Calculated properties

Q: What does r2SCAN+rVV10 give for the 119Sn Mössbauer spectrum of La2SnTe in C2/c, no. 15?
A: The mean IS (vs. CaSnO3 or SnO2) is 2.00 mm/s.

Task: estimate the r2SCAN+rVV10 result for the 119Sn Mössbauer spectrum of Sn5Te7 in C2/m, no. 12.
Answer: mean IS (vs. CaSnO3 or SnO2) 2.75 mm/s

Task: estimate the DFT-r2SCAN result for the 119Sn Mössbauer spectrum of La2Rh4ScSn3 in P-4m2, no. 115.
Answer: mean IS (vs. CaSnO3 or SnO2) 1.64 mm/s

Q: What does DFT-r2SCAN give for the 119Sn Mössbauer spectrum of BaPrSn2S6 in Pmc21?
A: The mean IS (vs. CaSnO3 or SnO2) is 1.90 mm/s.

Task: estimate the DFT-r2SCAN result for the 119Sn Mössbauer spectrum of AuCa2Rh3Sn4 in P-4m2, no. 115.
Answer: mean IS (vs. CaSnO3 or SnO2) 1.70 mm/s

Task: estimate the DFT-r2SCAN result for the 119Sn Mössbauer spectrum of Li3Sn4Zn2 in P63/mmc, no. 194.
Answer: mean IS (vs. CaSnO3 or SnO2) 1.99 mm/s

Task: estimate the DFT-r2SCAN result for the 119Sn Mössbauer spectrum of Ga2SnSr6 in Immm, no. 71.
Answer: mean IS (vs. CaSnO3 or SnO2) 1.98 mm/s

Q: What does DFT-r2SCAN give for the 119Sn Mössbauer spectrum of Ni5ScSn5Zr4 in R3m, no. 160?
A: The mean IS (vs. CaSnO3 or SnO2) is 1.54 mm/s.

Q: What does DFT-r2SCAN give for the 119Sn Mössbauer spectrum of Ca2CoSn8 in P4/mmm, no. 123?
A: The mean IS (vs. CaSnO3 or SnO2) is 2.44 mm/s.

Task: estimate the DFT-r2SCAN result for the 119Sn Mössbauer spectrum of Cu10Hg3S20Sn5Zn2 in C2, no. 5.
Answer: mean IS (vs. CaSnO3 or SnO2) 1.64 mm/s

Task: estimate the DFT-r2SCAN result for the 119Sn Mössbauer spectrum of Ge2LaMn6Sn4 in P6/mmm, no. 191.
Answer: mean IS (vs. CaSnO3 or SnO2) 2.11 mm/s

Task: estimate the DFT-r2SCAN result for the 119Sn Mössbauer spectrum of Na2ZnSn3 in Cm.
Answer: mean IS (vs. CaSnO3 or SnO2) 2.17 mm/s

Q: What does DFT-r2SCAN give for the 119Sn Mössbauer spectrum of Ca2PdSn6 in Amm2, no. 38?
A: The mean IS (vs. CaSnO3 or SnO2) is 2.16 mm/s.

Q: What does DFT-r2SCAN give for the 119Sn Mössbauer spectrum of La8SSn5 in I-4, no. 82?
A: The mean IS (vs. CaSnO3 or SnO2) is 1.92 mm/s.

Q: What does DFT-r2SCAN give for the 119Sn Mössbauer spectrum of Sc3Pd4Sn4 in Immm?
A: The mean IS (vs. CaSnO3 or SnO2) is 1.67 mm/s.

Task: estimate the DFT-r2SCAN result for the 119Sn Mössbauer spectrum of LaSc2NiRh2Sn3 in Amm2.
Answer: mean IS (vs. CaSnO3 or SnO2) 1.76 mm/s

Task: estimate the DFT-r2SCAN result for the 119Sn Mössbauer spectrum of Ba3Ga4Sn7 in C2/m.
Answer: mean IS (vs. CaSnO3 or SnO2) 2.47 mm/s

Q: What does DFT-r2SCAN give for the 119Sn Mössbauer spectrum of Ba2Pt4ZnSn3 in P-4m2?
A: The mean IS (vs. CaSnO3 or SnO2) is 1.78 mm/s.

Task: estimate the DFT-r2SCAN result for the 119Sn Mössbauer spectrum of RaSn2Sr3 in Pmc21, no. 26.
Answer: mean IS (vs. CaSnO3 or SnO2) 1.86 mm/s

Task: estimate the DFT-r2SCAN result for the 119Sn Mössbauer spectrum of Ca3PtSn5 in P-62m.
Answer: mean IS (vs. CaSnO3 or SnO2) 2.21 mm/s

Q: What does DFT-r2SCAN give for the 119Sn Mössbauer spectrum of Cu6Sn6Sr in Immm, no. 71?
A: The mean IS (vs. CaSnO3 or SnO2) is 2.22 mm/s.

Task: estimate the DFT-r2SCAN result for the 119Sn Mössbauer spectrum of KSn2 in P63/mmc.
Answer: mean IS (vs. CaSnO3 or SnO2) 2.55 mm/s

Q: What does DFT-r2SCAN give for the 119Sn Mössbauer spectrum of PdPt2Sn4 in R-3m, no. 166?
A: The mean IS (vs. CaSnO3 or SnO2) is 1.93 mm/s.

Task: estimate the r2SCAN+rVV10 result for the 119Sn Mössbauer spectrum of Br12Sn5Sr in C2/m, no. 12.
Answer: mean IS (vs. CaSnO3 or SnO2) 4.26 mm/s

Q: What does DFT-r2SCAN give for the 119Sn Mössbauer spectrum of AuPd2Sn4 in C2/m, no. 12?
A: The mean IS (vs. CaSnO3 or SnO2) is 2.19 mm/s.

Task: estimate the r2SCAN+rVV10 result for the 119Sn Mössbauer spectrum of AgBiSn2Te4 in P2/m, no. 10.
Answer: mean IS (vs. CaSnO3 or SnO2) 3.38 mm/s

Task: estimate the DFT-r2SCAN result for the 119Sn Mössbauer spectrum of O12Sn3Sr4V in Fmmm, no. 69.
Answer: mean IS (vs. CaSnO3 or SnO2) -0.05 mm/s

Q: What does DFT-r2SCAN give for the 119Sn Mössbauer spectrum of Ir3La2PtSn4 in P-4m2, no. 115?
A: The mean IS (vs. CaSnO3 or SnO2) is 1.54 mm/s.

Q: What does r2SCAN+rVV10 give for the 119Sn Mössbauer spectrum of CaSn4Te5 in Immm, no. 71?
A: The mean IS (vs. CaSnO3 or SnO2) is 3.57 mm/s.

Q: What does DFT-r2SCAN give for the 119Sn Mössbauer spectrum of Nb12RhSn3 in Pmmm, no. 47?
A: The mean IS (vs. CaSnO3 or SnO2) is 1.41 mm/s.

Task: estimate the DFT-r2SCAN result for the 119Sn Mössbauer spectrum of Cu8Eu3Sn4 in P63mc, no. 186.
Answer: mean IS (vs. CaSnO3 or SnO2) 1.67 mm/s

Task: estimate the r2SCAN+rVV10 result for the 119Sn Mössbauer spectrum of As3SeSn4 in Cmmm, no. 65.
Answer: mean IS (vs. CaSnO3 or SnO2) 2.76 mm/s